Computed values

Compound & Symmetry & System & Functional & Remark & Result \\
\hline
MgIn2SnAs4 & I-42m & In vacancy & r²SCAN+rVV10 with HSE06 band edges & further charges may be stable & E$_{ZPL}$ (hole capture, initial charge -3) 0.74 eV; reorganization energy for hole capture by the q = -3 defect 0.10 eV; peak emission energy E$_{em}$ for hole capture at charge -3 (if radiative) 0.64 eV; luminescence band width at 300 K for capture of a hole by the defect with charge -3 0.17 eV \\
Pb$_{0.867}$Ge$_{0.133}$Se & Fm-3m, no. 225 & random alloy & DFT-HSE06 & - & calculated band-gap energy 0.86 eV \\
orthorhombic F$_6$SrZr & Cmme, no. 67 & self-trapped electron & DFT-r2SCAN & - & energy gain upon self-trapping 1.41 eV; level depth from the CBM (E$_{CBM}$ − E) 2.98 eV; lattice distortion energy 1.57 eV; activation energy for hopping 0.42 eV \\
monoclinic B$_6$F$_2$Li$_2$O$_9$ & Cc, no. 9 & O-on-F antisite, 4a site at (0.27, 0.36, 0.15) & r²SCAN with HSE06 band edges & further charges may be stable & unpaired-electron count n$_{unp}$ at a net charge of 0 1; unpaired-electron count n$_{unp}$ at a net charge of -1 0.00 \\
YScSb & P4/nmm & (001) surface, ending in Y over Sb & DFT-r2SCAN & - & shift of the outer Y atoms toward the vacuum, relative to the slab midplane -0.15 angstrom \\
tetragonal Bi$_4$HfTi$_4$ & I4/m, no. 87 & (310) face, terminated by Bi over Ti, Bi and Ti & DFT-r2SCAN & - & Ti magnetic moment (topmost sites, within atomic spheres) 0.60 μB; Hf magnetic moment (topmost sites, within atomic spheres) 0.29 μB \\
Sr3Si2As4 & C2/c & neutral Sr vacancy, site 4e at 0 0.81 0.25, Sr-rich & r²SCAN+rVV10 & - & E$_{form}$ 5.34 eV \\
Mg2(BO3)F & Pnma & interstitial F & r²SCAN with HSE06 band edges & further charges may be stable & unpaired-electron count n$_{unp}$ at a net charge of 0 1; unpaired-electron count n$_{unp}$ at a net charge of -1 0.00 \\
Sc5Ga3 & P63/mcm & (10-10) surface, ending in Sc over Sc and Ga & DFT-r2SCAN & - & work function φ 3.24 eV \\
La2Cu2O2TeS & P4mm & N on Te's site & DFT-HSE06 & - & transition level ε(-/0) measured from the VBM 0.25 eV; transition level ε(-/0) measured down from the CBM 2.05 eV \\
pyrite-type As$_2$Si & Pa-3, no. 205 & neutral Si-site vacancy, silicon chemical potential at its upper limit & DFT-r2SCAN & ends as As on Si's site beside a vacancy of As & E$_{form}$ 1.65 eV \\
NdRh3Si2(110) surface & Imma & outermost layer half a layer of Rh, subsurface Si & DFT-r2SCAN & - & shift of the outer Rh atoms toward the vacuum, relative to the slab midplane -0.30 angstrom \\
α-NaFeO2-type SrHfN2 & R-3m & Hf vacancy, in the growth that favours it most & r²SCAN with HSE06 band edges & further charges may be stable & defect formation enthalpy with the Fermi energy at midgap 6.12 eV \\
high-pressure clinoenstatite (MgSiO3) & C2/c & Si on Mg's site, site 4e at 0 0.1 0.25 & DD-RSH-CAM & further charges may be stable & transition level ε(0/2+) measured from the VBM 6.25 eV; transition level ε(0/2+) measured down from the CBM 2.74 eV \\
O$_2$Zr & - & diffusion of interstitial Sn, monoclinic, q=0 & RPA+ on r²SCAN's orbitals & this method missed its lab check & diffusion barrier along [1 0 1] 2.23 eV \\
CdS0.886Se0.114 & P63mc & random alloy & DFT-HSE06 & - & calculated band gap in the presence of spin-orbit coupling 2.09 eV; calculated E$_g$ bowing factor 0.26 eV; bowing parameter b (with SOC) 0.48 eV \\
monoclinic HfO$_4$Zn$_2$ & C2/m, no. 12 & (201) face, terminated by O over Zn & DFT-r2SCAN & - & surface energy per unit area 1.05 J/m² \\
monoclinic CaPtSi & P2$_1$/c, no. 14 & (001) face, terminated by Si over Ca & DFT-r2SCAN & - & surface energy per unit area 1.35 J/m² \\
triclinic PS$_4$Sb & P-1, no. 2 & H interstitial & DFT-HSE06 & - & transition level ε(-/+) measured from the VBM 1.67 eV; transition level ε(-/+) measured down from the CBM 1.08 eV \\
BaAgSb & P63/mmc & Te on Sb's site, in the growth that favours it most & r²SCAN+rVV10 with HSE06 band edges & - & defect formation enthalpy with the Fermi energy at midgap 1.31 eV \\
Bi$_4$Te$_{1.5}$Se$_{1.5}$ & R-3m, no. 166 & random alloy & r²SCAN+rVV10 & HSE06's gap comes out narrower than the semilocal one, so one of them is wrong & average Bi–Te bond length 3.14 angstrom; average Bi–Se bond length 3.01 angstrom \\
monoclinic S$_2$TeZn$_3$ & Cc, no. 9 & (33-1) face, terminated by Zn$_2$TeS$_2$ over Zn, from the bulk band edges & DFT-r2SCAN & - & ionization energy 5.77 eV \\
DyPS4 & I4_1/acd & nitrogen-for-sulfur substitution, Wyckoff position 32g (0.07, 0.0, 0.84) & r²SCAN with HSE06 band edges & - & unpaired-electron count n$_{unp}$ at a net charge of +3 0.00; unpaired-electron count n$_{unp}$ at a net charge of +1 0.00; unpaired-electron count n$_{unp}$ at a net charge of 0 1; unpaired-electron count n$_{unp}$ at a net charge of -1 0.00 \\
rhombohedral HfMnO$_3$ & R-3, no. 148 & (0001) face, terminated by Mn over 3 O & r²SCAN+U & - & calculated E$_g$(surface) 3.36 eV \\